First-principles data

rhombohedral Zr2Cd4O [R-3m, no. 166] by r²SCAN → E_form -0.78 eV per atom
CrVS3 [P6322] by r²SCAN → E_form -1.08 eV per atom
ThAl2C [P63/mmc] by GGA-PBE → E_form -0.19 eV per atom
Na-ordered P2-NaCo2O4 [Pmmn] by r2SCAN+U → E_form -1.33 eV per atom
orthorhombic Be2HCl3 [Cmcm, no. 63] by r2SCAN+rVV10 → E_form -1.26 eV per atom
orthorhombic Sr2BeAs2 [Ibam, no. 72] by GGA-PBE → E_form -0.93 eV per atom
trigonal Fe2Ru(CN)6 [P-31m, no. 162] by r²SCAN → E_form 0.20 eV per atom
TaW2C2 [Cmcm] by r²SCAN → E_form -0.06 eV per atom
tetragonal Sr2CoIrO6 [I4/m, no. 87] by r²SCAN → E_form -1.96 eV per atom
cubic Li3CuS2 [Pn-3m, no. 224] by r2SCAN+rVV10 → E_form -1.16 eV per atom
KIrO3 [Cmcm] by GGA-PBE → E_form -1.07 eV per atom
orthorhombic LiScNiAl3 [Cmcm, no. 63] by GGA-PBE → E_form -0.43 eV per atom